DFT results

* MnFe2B (space group I-4), (100) surface, 8.3 Å film: hybrid DFT (HSE06) density of states within about 0.2 eV of the Fermi energy 0.267 states/eV per atom, spin polarization P close to the Fermi level -2.21 %, maximum site-projected spin moment 3.952 μB
* Ti8V3CrIr4 (space group No. 221): LAK (remark: doubtful) ΔEf -0.71 eV atom⁻¹
* RhIr3 (space group No. 69): MACE-MPA-0 (machine-learned potential) GH 213.8 GPa, modulus of elasticity (Hill average) 545.7 GPa, elastic stiffness c11 637.4 GPa, elastic stiffness c12 288.9 GPa, elastic stiffness c13 290.8 GPa, elastic stiffness c33 640.5 GPa
* Ta4Pt (space group No. 87): hybrid DFT (HSE06) (remark: doubtful: it includes the strain energy of another functional's geometry) ΔEf -0.35 eV atom⁻¹
* Ag2TlAsS4 (space group No. 23), (010) face, 13.6 Å thick film: DFT (r2SCAN) mean nearest-neighbour (NN) spacing 2.400 Å, extent of the slab's atomic coordinates along the surface normal 12.93 Å, min. internuclear distance 2.151 Å
* SiC (space group P3m1), Ni substituting for Si (site 5 of 5), 1 in 35: PBEsol+DMFT highest long-lived on-site d-electron moment in the paramagnetic (PM) phase 0.387 μB, largest instantaneous d-shell moment m_inst 1.079 μB
* Pt12PdIn3 (space group No. 123), indium-site germanium (site 1 of 2), 1 of 6 replaced: DFT (r2SCAN) a-axis length 3.990 Å, c-axis lattice parameter 15.89 Å, average distance from the dopant site to its 12 nearest neighbors 2.800 Å, relative change in mean atomic volume -0.747 %
* BaTiS4 (space group No. 15), titanium-site niobium, 1 of 8 replaced: r²SCAN0 calculated largest Eg near the Fermi energy 2.306 eV, calculated E_gap (HOMO-LUMO) 2.306 eV, cell spin magnetic moment 1 μB, maximum site-projected spin moment 0.601 μB
* ordered NbW0.2Mo0.8 (space group No. 123), (101) face, 9.4 Å thick film: DFT (r2SCAN) surface energy per unit area 3.23 J/m^2
* NbWAl6 (space group No. 12), (010) face, 5.8 Å thick film: DFT (r2SCAN) calculated VBM–CBM gap 0.00 eV
* MgYAu4Zn2 (space group R-3m): DFT-PBEsol density of states within about 0.4 eV of the Fermi energy 0.368 states/eV per atom
* ZrNiInSe3 (space group Cmcm), neutral Ni-on-Zr antisite, 36-atom cell: optB88-vdW density of states within about 0.4 eV of the Fermi energy 0.659 states/eV per atom